WC gives the (110) surface plane of CsCl-type AgLa (15.9 Å thick layer) a density of states N(E) averaged over approximately E<sub>F</sub> ± 0.2 eV of 1.177 states/eV per atom.
LDA predicts that Sn substituting for Sb (site 2 of 2) in a sheet of Bi3InSb2Te9 (1 in 4) (remark: doubtful) has a vacuum work function of 5.07 eV.
PBEsol gives ordered Si<sub>0.75</sub>Ge<sub>0.25</sub>O<sub>2</sub> (P2<sub>1</sub>2<sub>1</sub>2) a calculated E<sub>g</sub> of 4.80 eV.
PBEsol predicts that the (010) surface of Na3Sr2CaSb2Bi (Amm2) (7.0 Å film) has a ⟨d<sub>NN</sub>⟩ of 3.076 angstrom, a slab thickness d between the centres of the outermost atoms of 5.555 angstrom and a minimum interatomic distance of 2.989 angstrom.
vdW-DF3-opt2 gives Pd<sub>6</sub>Se<sub>7</sub>Cl (Pm) (dopants far apart) (remark: doubtful: it includes the strain energy of another functional's geometry) an E(pair) − E(isolated defects) of -0.051 eV.
r²SCAN gives neutral Va<sub>Nb</sub> (site 2 of 3) in TiNb<sub>3</sub>Hf<sub>3</sub>C<sub>7</sub> (Cm) (42 atoms/cell) a density of states N(E) averaged over approximately E<sub>F</sub> ± 0.4 eV of 0.224 states/eV per atom.
r²SCAN gives N<sub>O</sub> (1-fold site) in a sheet of zirconium tungstate (1 of 24 replaced) a CBM depth below vacuum of 6.96 eV.
r²SCAN+SOC predicts that Al<sub>9</sub>Cu<sub>2</sub>Ni<sub>2</sub>Pt<sub>2</sub> (P-3m1) has a density of states N(E) averaged over approximately E<sub>F</sub> ± 0.4 eV of 0.196 states/eV per atom.
PBEsol gives a (010) slab of Pt<sub>2</sub>TaSi<sub>3</sub> (roughly 9 angstroms thick, using the ordered phase's crystallographic axes, outermost tantalum atoms replaced by vanadium) a density of states N(E) averaged over approximately E<sub>F</sub> ± 0.2 eV of 0.527 states/eV per atom.
r²SCAN gives a neutral Ni-on-Fe antisite in FeRhNi2 (I4/mmm) (36-atom cell) an avg. 1NN radial relaxation around the defect (+ outward, − inward) of -0.010 angstrom and a largest host-atom relaxation distance of 0.014 angstrom.
r²SCAN+rVV10 gives neutral Va<sub>Ni</sub> (7-fold site) in Ni<sub>3</sub>ZrGe<sub>2</sub> (P6<sub>3</sub>/mmc) (36-atom supercell, elemental reference states) a formation enthalpy of 0.85 eV.
HSE06 gives the (110) surface plane of Ru<sub>3</sub>VSi<sub>2</sub> (P4/mmm) (4.1 Å thick layer) (remark: doubtful: it includes the strain energy of another functional's geometry) a surface formation energy of 2.33 J m-2.
r²SCAN gives neutral Va<sub>Pd</sub> in Zn<sub>2</sub>PdMg<sub>5</sub> (Fmmm) (32 atoms/cell) a density of states N(E) averaged over approximately E<sub>F</sub> ± 0.4 eV of 0.302 states/eV per atom.
PBEsol gives Hg<sub>Ga</sub> in Ga<sub>6</sub>IrRuBa<sub>2</sub> (Fm-3m) (1 of 24 replaced) a cell parameter a of 9.645 angstrom, a mean distance between the dopant and its 2 nearest neighbours of 2.575 angstrom and an atomic volume change ΔΩ/Ω<sub>0</sub> of 1.137 %.
LDA gives the (10-10) surface plane of Cd<sub>3</sub>SSe<sub>2</sub> (P6<sub>3</sub>mc) (3.7 Å thick layer) (remark: doubtful: it includes the strain energy of another functional's geometry) a surface formation energy of 0.36 J m-2.
HSE06 predicts that ZnInPS (R3m) has a volume per atom of 23.1 A^3/atom.
PBEsol predicts that the (100) surface plane of ZrY<sub>2</sub>P<sub>3</sub> (I4/mmm) (9.7 Å thick layer) has a vacuum work function of 3.72 eV.
r²SCAN gives a neutral Ir vacancy (site 1 of 3) in Ir5GaAl4 (P4/mmm) (40-atom cell, from the pure elements) a formation enthalpy of 1.46 eV.
r²SCAN+SOC predicts that the (11-20) surface plane of Au<sub>2</sub>MgCa (R-3m) (11.6 Å thick layer) has a density of states N(E) averaged over approximately E<sub>F</sub> ± 0.2 eV of 0.400 states/eV per atom.
LDA gives neutral Cu<sub>Al</sub> in AlCu<sub>2</sub>Y<sub>3</sub> (P4/mmm) (24 atoms/cell) a density of states N(E) averaged over approximately E<sub>F</sub> ± 0.4 eV of 0.804 states/eV per atom.
HSE06 gives Fe<sub>2</sub>Cu<sub>2</sub>Ba<sub>3</sub>O<sub>5</sub>Se<sub>2</sub> (I4/mmm) (remark: not the ground state) a density of states N(E) averaged over approximately E<sub>F</sub> ± 0.4 eV of 0.067 states/eV per atom, a spin polarization P close to the Fermi level of -77.23 % and a highest spin moment of any atom of 4.058 Bohr magnetons.
TASK predicts that a (010) slab of Cu<sub>2</sub>SiS<sub>3</sub> (roughly 11 angstroms thick, using the ordered phase's crystallographic axes, outermost sulfur atoms replaced by oxygen) has an ionization potential (IP) of 4.25 eV.
PET-OMAD-S (machine-learned potential) predicts that ordered Hf<sub>0.25</sub>Zr<sub>0.5</sub>Ti<sub>0.25</sub>Si<sub>2</sub> (Amm2) has a bulk modulus of 129 GPa.
r²SCAN gives Si<sub>Ga</sub> in Ga<sub>2</sub>CuLiSe<sub>4</sub> (I-42m) (1 of 10 replaced) a substitution energy of 2.00 eV.
rVV10 gives In<sub>Sn</sub> in ordered Sn<sub>0.125</sub>Si<sub>0.875</sub> (P2<sub>1</sub>/m) (1 of 8 replaced) a density of states N(E) averaged over approximately E<sub>F</sub> ± 0.4 eV of 0.143 states/eV per atom.
vdW-DF-cx predicts that Pd<sub>Ni</sub> (site 3 of 3) in Ni<sub>7</sub>W (P-6m2) (1 of 21 replaced) has a density of states N(E) averaged over approximately E<sub>F</sub> ± 0.4 eV of 1.279 states/eV per atom.
PBEsol gives Ni<sub>Ru</sub> (next to 3 La and 6 Mg) in RuLaMg (P31m) (1 of 9 replaced) a substitution energy of -0.84 eV.
WC predicts that P substituting for C (site 1 of 3) in Zr8C5N3 (R-3m) (20% P) has a density of states N(E) averaged over approximately E<sub>F</sub> ± 0.4 eV of 0.278 states/eV per atom.
r²SCAN gives a sheet of Zr2TiS6 (C2/m) (2 layers) an ionization potential (IP) of 6.52 eV.
r²SCAN+rVV10 predicts that the (001) surface plane of Cr<sub>3</sub>V (Cmcm) (4.0 Å thick layer) has a density of states N(E) averaged over approximately E<sub>F</sub> ± 0.2 eV of 1.298 states/eV per atom.
rMS-RPBEl gives a (11-20) slab of CoPtNiSi3 (cobalt platinum nickel silicide) (R3m) (7.4 Å thick film) (remark: doubtful: the cells may differ in a second way, such as a distortion that only some of them made, so their differences needn't come from the stated change) a density of states N(E) averaged over approximately E<sub>F</sub> ± 0.2 eV of 0.518 states/eV per atom.
SevenNet-l3i5 (machine-learned potential) predicts that KLiCdO2 (C2/m) has a Θ<sub>D</sub> (elastic) of 291.3 K.